Computed values

Q: What does ωB97M-V//ωB97X-D3(BJ) give for the gas-phase dissociative electron attachment e⁻ + SiH2(NMe2)2 → SiH(NMe2)2 + H⁻ (remark: not checked against measurements)?
A: The thermochemical threshold energy at 0 K is 3.19 eV.

Task: estimate the r²SCAN-D4//ωB97X-D3(BJ) result for the gas-phase dissociative ionization e⁻ + AlH(OMe) → Al(OMe) + H⁺ + 2 e⁻ (remark: not checked against measurements).
Answer: thermochemical threshold energy at 0 K 15.26 eV